BaCu3O4 (space group Cmmm, orthorhombic)
functional: PBEsol+DMFT
largest long-lived d-shell local moment in the paramagnetic state: 0.460 μB
largest instantaneous d-shell magnetic moment: 0.909 μB

zinc blende beryllium telluride, Ru substituting for Be, 1-in-27 replacement
functional: PBEsol+DMFT
largest long-lived d-shell local moment in the paramagnetic state: 1.575 μB
largest instantaneous d-shell magnetic moment: 1.982 μB

TiSn3S6Se2 (space group R-3m, rhombohedral), Te substituting for Se, 1-in-4 replacement
functional: PBEsol+DMFT
largest long-lived d-shell local moment in the paramagnetic state: 0.045 μB
largest instantaneous d-shell magnetic moment: 1.406 μB

Ni2MnFe (space group P4/mmm, tetragonal)
functional: PBEsol+DMFT
largest long-lived d-shell local moment in the paramagnetic state: 2.764 μB
largest instantaneous d-shell magnetic moment: 3.162 μB

IrRh (space group Pmmn), (110) surface, 4.4 Å film
functional: PBEsol+DMFT
largest long-lived d-shell local moment in the paramagnetic state: 0.161 μB
largest instantaneous d-shell magnetic moment: 1.310 μB
m*/m_band: 1.152

ScRhGe (space group Pnma), (010) surface, 4.1 Å film
functional: PBEsol+DMFT
largest long-lived d-shell local moment in the paramagnetic state: 0.043 μB
largest instantaneous d-shell magnetic moment: 1.180 μB

MnCo2Ge (space group Fm-3m, cubic), Cd substituting for Mn, doped with 12.5% cadmium
functional: PBEsol+DMFT
largest long-lived d-shell local moment in the paramagnetic state: 3.424 μB
largest instantaneous d-shell magnetic moment: 3.603 μB

Zr2MoSi6 (space group C222), (001) surface, 20.0 Å film
functional: PBEsol+DMFT
largest long-lived d-shell local moment in the paramagnetic state: 0.051 μB
largest instantaneous d-shell magnetic moment: 1.731 μB
m*/m_band: 1.025

NbVS6 (space group P-1, triclinic)
functional: PBEsol+DMFT
largest long-lived d-shell local moment in the paramagnetic state: 0.237 μB
largest instantaneous d-shell magnetic moment: 1.767 μB

YNiO3 (space group Pnma), (001) surface, 7.7 Å film
functional: PBEsol+DMFT
largest long-lived d-shell local moment in the paramagnetic state: 0.946 μB
largest instantaneous d-shell magnetic moment: 1.405 μB

Sc4O (space group C2/c), V substituting for Sc (14-fold site), 1 in 24
functional: PBEsol+DMFT
largest long-lived d-shell local moment in the paramagnetic state: 1.466 μB
largest instantaneous d-shell magnetic moment: 2.437 μB

Sr3ScCrO6 (space group R-3c, rhombohedral)
functional: PBEsol+DMFT
remark: not the ground state
largest long-lived d-shell local moment in the paramagnetic state: 2.879 μB
largest instantaneous d-shell magnetic moment: 3.035 μB

double perovskite LiLa2MoO6
functional: PBEsol+DMFT
largest long-lived d-shell local moment in the paramagnetic state: 0.814 μB
largest instantaneous d-shell magnetic moment: 1.623 μB

YMn2B2 (space group I4/mmm, tetragonal), neutral Mn antisite on the Y site, 25-atom simulation cell
functional: PBEsol+DMFT
largest long-lived d-shell local moment in the paramagnetic state: 4.031 μB
largest instantaneous d-shell magnetic moment: 4.121 μB

Sr3VN3 (space group Cmcm, orthorhombic), neutral vacancy on the Sr sublattice (site 1 of 2), 28-atom simulation cell
functional: PBEsol+DMFT
largest long-lived d-shell local moment in the paramagnetic state: 0.526 μB
largest instantaneous d-shell magnetic moment: 1.655 μB

Cu2Sb-type manganese aluminum germanide, As substituting for Ge, 1-in-8 replacement
functional: PBEsol+DMFT
largest long-lived d-shell local moment in the paramagnetic state: 1.702 μB
largest instantaneous d-shell magnetic moment: 2.440 μB

V2PtSi2 (space group P4/mbm, tetragonal)
functional: PBEsol+DMFT
largest long-lived d-shell local moment in the paramagnetic state: 0.391 μB
largest instantaneous d-shell magnetic moment: 1.955 μB
m*/m_band: 1.391

LaMnF5 (space group C2/c, monoclinic), neutral vacancy on the F sublattice (next to 1 La and 1 Mn), 28-atom simulation cell
functional: PBEsol+DMFT
remark: not the ground state
largest long-lived d-shell local moment in the paramagnetic state: 4.920 μB
largest instantaneous d-shell magnetic moment: 4.928 μB

RbMnI3 (space group P-1, triclinic), Br substituting for I (4-fold site), 1-in-18 replacement
functional: PBEsol+DMFT
largest long-lived d-shell local moment in the paramagnetic state: 4.851 μB
largest instantaneous d-shell magnetic moment: 4.865 μB

TiW5Al2 (space group P-4m2, tetragonal)
functional: PBEsol+DMFT
largest long-lived d-shell local moment in the paramagnetic state: 0.088 μB
largest instantaneous d-shell magnetic moment: 1.598 μB
m*/m_band: 1.035

rock-salt SnTe (space group Fm-3m), Pd substituting for Sn, 1 in 16
functional: PBEsol+DMFT
largest long-lived d-shell local moment in the paramagnetic state: 0.057 μB
largest instantaneous d-shell magnetic moment: 0.511 μB

Sc3TiIr4 (space group P4/mmm, tetragonal), neutral vacancy on the Ir sublattice (next to 6 Ir, 4 Sc and 4 Ti), 32-atom simulation cell
functional: PBEsol+DMFT
largest long-lived d-shell local moment in the paramagnetic state: 0.113 μB
largest instantaneous d-shell magnetic moment: 1.546 μB

LaMnSiN (space group P4/nmm, tetragonal), neutral vacancy on the Si sublattice, 32-atom simulation cell
functional: PBEsol+DMFT
largest long-lived d-shell local moment in the paramagnetic state: 3.010 μB
largest instantaneous d-shell magnetic moment: 3.270 μB

V2CrB6 (space group P6/mmm, hexagonal), Ta substituting for vanadium, 1-in-12 replacement
functional: PBEsol+DMFT
largest long-lived d-shell local moment in the paramagnetic state: 0.872 μB
largest instantaneous d-shell magnetic moment: 2.079 μB

NbVMn2(110) surface (space group P4/mmm, tetragonal), 6.2 Å slab
functional: PBEsol+DMFT
largest long-lived d-shell local moment in the paramagnetic state: 0.853 μB
largest instantaneous d-shell magnetic moment: 2.215 μB
m*/m_band: 1.662

Ni7Cu2 (space group P-62m, hexagonal)
functional: PBEsol+DMFT
largest long-lived d-shell local moment in the paramagnetic state: 0.326 μB
largest instantaneous d-shell magnetic moment: 1.040 μB
m*/m_band: 2.284

Sc3CoIn3Ge2 (space group P-62m, hexagonal)
functional: PBEsol+DMFT
largest long-lived d-shell local moment in the paramagnetic state: 0.121 μB
largest instantaneous d-shell magnetic moment: 1.391 μB
m*/m_band: 1.079

MnFePt2Ni12 (space group P4/mmm, tetragonal)
functional: PBEsol+DMFT
largest long-lived d-shell local moment in the paramagnetic state: 3.561 μB
largest instantaneous d-shell magnetic moment: 3.718 μB

Ba2MnPt3Sn4 (space group P-4m2), neutral Sn vacancy (site 1 of 3), 30-atom cell
functional: PBEsol+DMFT
largest long-lived d-shell local moment in the paramagnetic state: 3.617 μB
largest instantaneous d-shell magnetic moment: 3.732 μB

CoCuSn2 (space group P-6m2), (11-20) surface, 4.0 Å film
functional: PBEsol+DMFT
largest long-lived d-shell local moment in the paramagnetic state: 0.392 μB
largest instantaneous d-shell magnetic moment: 1.432 μB
m*/m_band: 1.512

ε-dititanium nitride (space group P42/mnm, tetragonal)
functional: PBEsol+DMFT
largest long-lived d-shell local moment in the paramagnetic state: 0.049 μB
largest instantaneous d-shell magnetic moment: 1.562 μB
m*/m_band: 1.189

Ni4Cu(110) surface (space group I4/m, tetragonal), 3.9 Å slab
functional: PBEsol+DMFT
largest long-lived d-shell local moment in the paramagnetic state: 0.713 μB
largest instantaneous d-shell magnetic moment: 1.024 μB
m*/m_band: 3.921